Simulation summary

Al4SrO7 (C2/c), valence-band holes
functional: r2SCAN with spin–orbit coupling
highest power factor over relaxation time (300 K): 15 ×10¹⁰ W/(m K² s)
highest power factor over relaxation time (600 K): 20 ×10¹⁰ W/(m K² s)
highest power factor over relaxation time (900 K): 23 ×10¹⁰ W/(m K² s)

vacancy-ordered double perovskite PtCs2I6, valence-band holes
functional: r2SCAN with spin–orbit coupling
remark: The undoped crystal's own electrons and holes change the coefficient by 10 μV/K or more up to 10¹⁹ per cm³ at 600 K and up to 10²⁰ at 900 K, and the second set's often at heavier doping and lower temperature too. Those values, of which some even have their sign reversed, hang on the gap, and on giving electrons and holes the same relaxation time. r2SCAN usually makes a gap too narrow. HSE06 gives these bands a gap of 1.04 eV
highest power factor over relaxation time (with a coefficient of at least 100 microvolt per K, 300 K): 11 ×10¹⁰ W/(m K² s)

TbSF (P4/nmm), valence-band holes
functional: r2SCAN with spin–orbit coupling
highest power factor over relaxation time (300 K): 7.5 ×10¹⁰ W/(m K² s)
highest power factor over relaxation time (600 K): 25 ×10¹⁰ W/(m K² s)
highest power factor over relaxation time (900 K): 49 ×10¹⁰ W/(m K² s)

AgCd2InSe4 (I-42m), holes
functional: HSE06 with spin–orbit coupling
highest power factor over relaxation time (300 K): 6.7 ×10¹⁰ W/(m K² s)
highest power factor over relaxation time (600 K): 24 ×10¹⁰ W/(m K² s)
highest power factor over relaxation time (900 K): 44 ×10¹⁰ W/(m K² s)

cubic double perovskite WMgPb2O6, CB electrons
functional: r2SCAN with spin–orbit coupling
highest power factor over relaxation time (300 K): 17 ×10¹⁰ W/(m K² s)
highest power factor over relaxation time (600 K): 52 ×10¹⁰ W/(m K² s)
highest power factor over relaxation time (900 K): 84 ×10¹⁰ W/(m K² s)

B2 TiOs (Pm-3m), electrons
functional: HSE06 with spin–orbit coupling
highest power factor over relaxation time (300 K): 0.062 ×10¹⁰ W/(m K² s)
highest power factor over relaxation time (600 K): 0.11 ×10¹⁰ W/(m K² s)
highest power factor over relaxation time (900 K): 0.21 ×10¹⁰ W/(m K² s)

TlBF4 (Pnma), valence-band holes
functional: HSE06 with spin–orbit coupling
remark: The holes are so heavy that they may hop rather than move in bands, which the calculation assumes
highest power factor over relaxation time (300 K): 13 ×10¹⁰ W/(m K² s)
highest power factor over relaxation time (600 K): 23 ×10¹⁰ W/(m K² s)
highest power factor over relaxation time (900 K): 27 ×10¹⁰ W/(m K² s)

Ti3ZrSr4O12 (Pmmm), CB electrons
functional: HSE06 with spin–orbit coupling
highest power factor over relaxation time (300 K): 17 ×10¹⁰ W/(m K² s)
highest power factor over relaxation time (600 K): 44 ×10¹⁰ W/(m K² s)
highest power factor over relaxation time (900 K): 65 ×10¹⁰ W/(m K² s)

Ga2Ca2Se2S3 (P-3m1), valence-band holes
functional: HSE06 with spin–orbit coupling
highest power factor over relaxation time (300 K): 5.2 ×10¹⁰ W/(m K² s)
highest power factor over relaxation time (600 K): 13 ×10¹⁰ W/(m K² s)
highest power factor over relaxation time (900 K): 19 ×10¹⁰ W/(m K² s)

La2BaO4 (Cmcm), CB electrons
functional: r2SCAN with spin–orbit coupling
highest power factor over relaxation time (300 K): 3.8 ×10¹⁰ W/(m K² s)
highest power factor over relaxation time (600 K): 10 ×10¹⁰ W/(m K² s)
highest power factor over relaxation time (900 K): 19 ×10¹⁰ W/(m K² s)

TiSnO3 (P21/m), electrons
functional: HSE06 with spin–orbit coupling
highest power factor over relaxation time (300 K): 18 ×10¹⁰ W/(m K² s)
highest power factor over relaxation time (600 K): 36 ×10¹⁰ W/(m K² s)
highest power factor over relaxation time (900 K): 40 ×10¹⁰ W/(m K² s)

Ag3SO4F (P-43m), CB electrons
functional: r2SCAN with spin–orbit coupling
highest power factor over relaxation time (300 K): 2.7 ×10¹⁰ W/(m K² s)
highest power factor over relaxation time (600 K): 7.7 ×10¹⁰ W/(m K² s)
highest power factor over relaxation time (900 K): 14 ×10¹⁰ W/(m K² s)